Computed values

crystal, symmetry, method, net moment [μB/atom]
Co₄Al₃Ge, #47, r2SCAN+rVV10, 0.2